First-principles data

Ge7Si (Amm2) by Tersoff (force field) => atomic volume 22.3 Å³ per atom
C2 Ge5 Pb1 (P3m1) by rev-vdW-DF2 => calculated E$_{gap}$ 0.00 eV
C1 N2 Sr6 Te1 (P4/mmm) by SevenNet-0 (machine-learned potential) => Voigt–Reuss–Hill shear modulus 22.59 GPa, VRH-averaged elastic modulus E 57.17 GPa, elastic stiffness coefficient c$_{11}$ 80.66 GPa, elastic stiffness coefficient c$_{12}$ 23.35 GPa, elastic stiffness coefficient c$_{13}$ 17.05 GPa, elastic stiffness coefficient c$_{33}$ 88.95 GPa
ordered Hg$_{0.8}$Zn$_{0.2}$Se$_{0.2}$Te$_{0.8}$ (I$\bar{4}$) by r²SCAN => unit-cell parameter a 10.11 Å, unit cell dimension c 6.417 Å, density ρ 7.374 g cm⁻³, mean NN distance 2.674 Å
Co1 H1 Se2 (Cmcm), at a pressure of 10 GPa by r²SCAN => mean density of states in a window of roughly ±0.2 eV centred on E$_F$ 0.326 states/eV per atom
Al1 Ga2 P3 (I$\bar{4}$m2), (001) in-plane biaxial strain of -0.8% by GW (G₀W₀@PBEsol) => calculated lowest direct band-gap energy E$_{dir}$ 2.565 eV
N2 Nb1 V1 (P$\bar{6}$m2) by MS2 => atomic volume 9.7 Å³ per atom
Cd2 S2 Se1 Zn1 (I$\bar{4}$m2), (001) in-plane biaxial strain of -0.5% by LDA (remark: without LO-TO splitting) => highest-frequency Γ mode without LO–TO splitting 313 cm-1
N4 Ta1 Ti2 W1 (P3m1) by PBEsol => unit-cell parameter a 2.878 Å, unit cell dimension c 11.10 Å, density ρ 10.78 g cm⁻³, mean NN distance 2.137 Å, shortest N nearest-neighbour distance 2.115 Å, longest N bond length in the first coordination shell 2.232 Å
C2 Si1 Zr1 (P6$_3$mc) by PBEsol (remark: without LO-TO splitting) => highest-frequency Γ mode without LO–TO splitting 799 cm-1
Al1 Ir4 Ni2 Pt1 (R$\bar{3}$m) by PBEsol => atomic volume 13.3 Å³ per atom
Cu1 F4 Na2 (P2$_1$/c), biaxially strained by +1.5% in the (100) plane, cell otherwise fixed by PBEsol => magnetic moment per atom 0.14 μB/atom